DFT results

According to r2SCAN+rVV10, the (210) surface of BaInSb (space group Pnma) has a work function of 3.28 eV.
At the r2SCAN+rVV10 level, Cu2CdGeTe2Se2 (space group C2) shows a shear modulus of 23 GPa and a Young's modulus of 62 GPa.
According to r2SCAN, Ag5Cr2F12 (space group P-1) has an energy of formation of -2.04 eV/atom.
At the r2SCAN+rVV10 level, FeNbTe3 (space group P21/m) shows a free path beyond which half of the heat is carried at 300 K by the Boltzmann equation in r2SCAN of 38.3 nm and a share of the heat-carrying phonons' scattering that is by four-phonon collisions at 300 K by the Boltzmann equation in r2SCAN of 3.7 %.